Calculations on TiPdGe (Pnma) with r2SCAN yield a formation energy of -0.73 eV per atom.

With r2SCAN, we obtain for emplectite BiCuS₂ a formation energy of -0.36 eV per atom. When it is measured, the formation enthalpy is -138.2 kJ/mol, or -0.3581 eV/atom (298 K, EMF).

Calculations on SnS2 (P63/mmc) with r2SCAN+rVV10 yield a formation energy of -0.49 eV per atom. Experimentally, SnS2 (P-3m1) has a formation enthalpy of -167 kJ/mol (298 K).

Calculations on Zr₅CuSn₃ (P6₃/mcm) with r2SCAN yield a formation energy of -0.59 eV per atom.

With r2SCAN+rVV10, we obtain for PbThI6 (Amm2) a formation energy of -1.12 eV per atom.

With r2SCAN, we obtain for Na₃Zn₂SbO₆ (C2/m) a formation energy of -1.78 eV per atom.

With r2SCAN, we obtain for Re₂RuOs₂ (Ama2) a formation energy of -0.09 eV per atom.

Calculations on MgGa (I4₁/a) with r2SCAN yield a formation energy of -0.17 eV per atom. Experiment gives it a formation enthalpy of -21.07 kJ/mol (derived from measured fusion and liquid mixing enthalpies, fusion and mixing calorimetry).

Calculations on Gd3Rh4As4 (Pmmm) with r2SCAN yield a formation energy of -1.12 eV per atom.

With r2SCAN+rVV10, we obtain for Tl₃BiTeS₂ (P2₁2₁2₁) a formation energy of -0.37 eV per atom.

Calculations on KLiNb₂O₆ (P4mm) with HSE06+D3 yield a formation energy of -2.61 eV per atom.

With PBE, we obtain for BaY4In3Sn2 (P4/mmm) a formation energy of -0.55 eV per atom.